| formula | symmetry | case | method | remark | result |
|---|---|---|---|---|---|
| dissociation of adsorbed CF₂CCHC(CF₂)O into CFCCHC(CF₂)O* and F* on Al-terminated θ-CuAl₂(001) | - | - | RPBE//rev-vdW-DF2 | - | transition-state energy relative to the adsorbed reactant 0.17 eV |
| stack of HfO2 on In-terminated InAs(001) | - | interface 1, the upper cation-terminated (001) face of InAs against HfO2 | DFT-HSE06 | one small model of the interface; this method missed its lab check | ΔEV = EV(InAs) − EV(a-HfO₂) 2.46 eV; conduction-band discontinuity ΔEc, amorphous HfO₂ minus InAs 2.85 eV |
| wurtzite zinc(II) oxide | - | Zn-site Si adjacent to Zn-site Cu, charge +1, atom: Si with 4 O at 1.63 to 1.67 Å, part of the defect | PBEsol ΔSCF on r2SCAN geometries | such values missed their lab check; the frozen core may make Si's shifts 10 to 20% too large | Si 2p core-level shift with respect to Si_Zn in the +2 charge state -0.54 eV |
| bare Mo(110) | - | tetrakis(dimethylamido)zirconium adsorbed, 1.12 nm² cell | optB88-vdW//r2SCAN+rVV10 | not checked against measurements; crowded by its periodic images | energy change on adsorption of the intact molecule (negative if bound) -3.41 eV |
| amorphous InGaZnO₄ | - | O atom (bonded to 2 Ga and 2 Zn; 3.75 Å from the defect) at an O vacancy holding one H (charge -1; as H on metal; the missing O was bonded to 1 In, 1 Ga and 1 Zn; nearest metals In at 1.9 Å, Ga at 2.1 Å, Zn at 2.1 Å, Ga at 2.8 Å and Ga at 3.2 Å) | HSE06 on r2SCAN geometries | such values missed their lab check; a learned potential made the glass; it may ionize in a larger cell; metals trap two of the electrons, and in HSE06 such forms are almost never as stable as charge +1 | oxygen-17 quadrupolar coupling C_Q -2.93 MHz |
| hfac* + H₂O* → Hhfac* + OH* on Rh(111) | - | Hhfac: hexafluoroacetylacetone (enol), hfac: hexafluoroacetylacetonate | rev-vdW-DF2 | not checked against measurements | ΔE_rxn (species adsorbed separately) 0.04 eV |
| Ta_3 cluster on monolayer MoS₂ | - | most stable 3D or vertical isomer | r2SCAN+rVV10 | - | r_min(Ta-Ta) within the cluster 2.56 Å; shortest adsorbate–S(surface) distance 2.30 Å; qB(cluster) 1.86 e; ms of the cluster (Hirshfeld, net) 1.0 μB; adhesion energy of the cluster to the support, without cluster relaxation energy (positive = attractive) 4.82 eV |
| gaseous Ru(C6H6)⁻ | - | quartet, anion of: (benzene)ruthenium | B2GP-PLYP-D3(BJ)//ωB97X-D3(BJ) | the doublet is spin-contaminated, so the true gap may differ much | doublet–quartet electronic energy gap (ED − EQ) 0.40 eV |
| isolated neutral Cl–Kr atom pair | - | lowest electronic state obtained, classical binary collision, repulsive part of the potential only, energy in the centre-of-mass frame | scalar-relativistic PBE0 | not checked against measurements | σm at 100 eV 4.09 Å²; σm at 300 eV 2.39 Å²; σm at 1000 eV 1.14 Å²; σm at 3000 eV 0.543 Å² |
| reaction 2 [Al(N(CH3)2)3]2(g) + TiCl4(g) → TiAl2(s) + 2 Al(N(CH3)2)Cl2(g) + 10 CH3NCH2(g) + 5 H2(g) | - | - | optB88-vdW//rev-vdW-DF2 | this method missed its lab check, putting depositions too far uphill | ΔE_elec of reaction 18.10 eV; ΔrG at 200 °C, pi = 1 bar for every gas 5.60 eV; ΔrG at 300 °C, pi = 1 bar for every gas 3.39 eV; ΔrG at 400 °C, pi = 1 bar for every gas 1.17 eV |
| magnesium- and hafnium-codoped wurtzite GaN, with 8.33% and 8.33% of cation sites occupied, respectively | - | fully relaxed, single Ga₄₀Mg₄Hf₄N₄₈ SQS, single domain | DFT (LDA) | not checked against measurements | piezoelectric stress coefficient e33 1.30 C/m²; piezoelectric stress coefficient e31 -0.53 C/m²; piezoelectric stress coefficient e15 -0.31 C/m²; clamped-film piezoelectric coefficient e31,f -0.97 C/m² |
| Pd (palladium) | No. 225 | tensile loading in the [110] direction, uniaxial stress state | DFT-r2SCAN | a lower, probably false magnetic state was set aside; run without spin, though a magnetic state lies lower at the highest stress | transverse strain ε⊥ orthogonal to [001] and the load under an applied tensile strain of 8.1% 1.5 %; transverse strain ε⊥ orthogonal to [001] and the load under an applied tensile strain of 8.8% 1.6 %; transverse strain ε⊥ orthogonal to [001] and the load under an applied tensile strain of 9.4% 1.6 %; transverse strain ε⊥ orthogonal to [001] and the load under an applied tensile strain of 10% 1.7 %; transverse strain ε⊥ orthogonal to [001] and the load under an applied tensile strain of 10.6% 1.8 %; transverse strain ε⊥ orthogonal to [001] and the load under an applied tensile strain of 11.2% 1.9 % |
| zinc-blende indium(III) phosphide | No. 216 | In-site Bi, charge-neutral | HSE06 (partly with r2SCAN force constants) + T-matrix and Boltzmann transport | the same calculation in r2SCAN missed its lab check; from a small supercell, whose images affect the defect strongly | κ_lat(300 K) at a defect concentration of 1×10¹⁷ cm⁻³ 70.1 W/m·K; κL at 300 K with 1 × 10¹⁸ defects/cm³ 60.7 W/m·K; phonon thermal conductivity at 300 K and a defect density of 1 × 10¹⁹ cm⁻³ 40.6 W/m·K; lattice thermal conductivity (LTC) with 1 × 10^20 defects/cm^3 at T = 300 K 21.5 W/m·K; lattice thermal conductivity (LTC) with 1 × 10^21 defects/cm^3 at T = 300 K 7.80 W/m·K |
| α-quartz silicon dioxide | - | O vacancy adjacent to Si-site P, overall spin moment 1 μB when the defect charge is 0, 0 μB when it is -1, metastable arrangement when it is -1 | HISS | such values missed their lab check | Franck–Condon relaxation energy in charge state 0 after a vertical transition from charge state -1 1.46 eV; Huang–Rhys factor S for relaxation in charge state 0 from the geometry of charge state -1 41; ħω_eff, charge state q = 0, along the 0/-1 configuration coordinate 29 meV; Franck–Condon relaxation energy in charge state -1 after a vertical transition from charge state 0 1.60 eV; Huang–Rhys factor S for relaxation in charge state -1 from the geometry of charge state 0 41; ħω_eff, charge state q = -1, along the 0/-1 configuration coordinate 33 meV |
| c-elemental silicon | - | interstitial Fe atom adjacent to an In substitutional, defect charge +1, total spin 2, approximate point group Cs | DFT-HSE06 | - | net unpaired spin on all iron atoms combined 3.11 electrons; net unpaired spin on all indium atoms combined 0.09 electrons; net unpaired spin on all silicon atoms combined 0.81 electrons |
| Σ3 (111)[11̄0] symmetric tilt grain boundary of CsCl-structured RuAl with substitutional Co on Al sites | - | solute coverage 6.49 atoms/nm² | LDA + Landauer transport | the same calculation in r2SCAN missed its lab check on pure metals' clean boundaries; what a magnetic solute adds depends strongly on the functional; may not be converged; its magnetic state is unsure | specific resistance of the spin-up channel 5.16 fΩ m²; spin-down specific resistance 3.65 fΩ m² |
| hydrogenated amorphous silicon, with 10% H (modelled as H12Si108) | - | reaction Si-Si + NH3 → Si-NH2 + H-Si of one molecule with one Si-Si bond, at one 2.49 Å bond picked for a low transition state, with the attacked Si bonded to 4 Si, and the leaving Si to 4 Si at angles of 82°, 111° and 132° to the bond | r2SCAN on r2SCAN+rVV10 geometries | the same calculation in r2SCAN+rVV10 missed its lab check on reaction energies; a learned potential made the glass; some cells of the glass have a lower form | product-state energy with the free molecule plus empty glass as the zero of energy (negative = more stable) -0.43 eV |
| one gold atom on an unsupported 1H-WSe₂ monolayer with two neighbouring columns of selenium removed | - | - | rev-vdW-DF2 on r2SCAN+rVV10 geometries | not checked against measurements; leaving the opening costs more | energy barrier for passing through the monolayer from the landing site 1.29 eV |
| polar Pca2₁ phase of ZrO₂ with 3.12 cat.% Sc and 3.12 cat.% Nb | - | mechanically free, single SQS configuration Zr₃₀ScNbO₆₄, uniform polarization flip, spacer layers turn polar and polar layers turn into spacers | DFT-r2SCAN | the same calculation in r2SCAN+rVV10 missed its lab check; another path to the same state is lower; real films switch at far lower fields | homogeneous-switching coercive field from the path's steepest slope, forward 12.4 MV/cm; backward intrinsic coercive field (maximum-slope estimate from the switching path) 12.3 MV/cm |
| amorphous InGaO_x (In/Ga = 1/1) | - | In atom (bonded to 5 O and 1 H; to 6 O without the defect; 2.08 Å from the defect) at an O vacancy holding one H (charge -1; as H on metal; the missing O was bonded to 1 In and 2 Ga; nearest metals Ga at 1.9 Å, Ga at 2.1 Å, In at 2.2 Å, In at 3.5 Å and Ga at 3.7 Å) | DFT-r2SCAN | not checked against measurements; a learned potential made the glass; metals trap two of the electrons, and in HSE06 such forms are almost never as stable as charge +1; without the cell's charged background, about 0.2 eV higher per unit of positive charge; with the core hole its sign may differ | In 1s BE shift (initial state only) vs. mean In BE of the defect-free film -0.14 eV; In 1s BE shift (initial state only, same atom, defective minus pristine) 0.18 eV |
| gas-phase silylation Rh(EtCp)(chd) + SiH4 → Rh(SiH3)(chd) + EtCpH | - | EtCpH: 1-ethylcyclopentadiene, chd: 1,3-cyclohexadiene | PW6B95-D3(BJ)//ωB97X-D3(BJ) | not checked against measurements; part of the path wasn't followed, so the barrier may be higher | TS enthalpy at 298 K relative to separated reactants (singlet pathway, step 2 of 2) 78.6 kJ mol⁻¹ |
| gaseous Ru(Me-amd)2⁺ | - | doublet, cation of: bis(N,N'-dimethylacetamidinato)ruthenium | B2GP-PLYP-D3(BJ)//ωB97X-D3(BJ) | a ground state's spin is unsure | change in electronic energy from doublet to quartet 0.08 eV |
| zinc-blende GeSi | F-43m | Ta on Ge's site, ordered model, charge -1, 2 unpaired electrons, no free-carrier scattering, 1e20 defects/cm³ | r2SCAN + T-matrix and Boltzmann transport | this method missed its lab check on dopants that give free carriers; leaves out scattering by the defect's spin or reorientation; the real, disordered material conducts heat much less well | average inverse relaxation time for phonon-defect scattering at 0.5 THz (force-constant change ΔK only) 0.031 ns⁻¹; average inverse relaxation time for phonon-defect scattering at 1 THz (force-constant change ΔK only) 0.52 ns⁻¹; average inverse relaxation time for phonon-defect scattering at 1.5 THz (force-constant change ΔK only) 3.1 ns⁻¹; average inverse relaxation time for phonon-defect scattering at 2 THz (force-constant change ΔK only) 15 ns⁻¹; average inverse relaxation time for phonon-defect scattering at 3 THz (force-constant change ΔK only) 110 ns⁻¹; average inverse relaxation time for phonon-defect scattering at 4 THz (force-constant change ΔK only) 57 ns⁻¹ |
| gaseous Rh(OAc)2⁺ | - | singlet, cation of: bis(acetato)rhodium | B2GP-PLYP-D3(BJ)//ωB97X-D3(BJ) | a ground state's spin is unsure | S–T gap E_triplet − E_singlet (without ZPVE) 0.05 eV |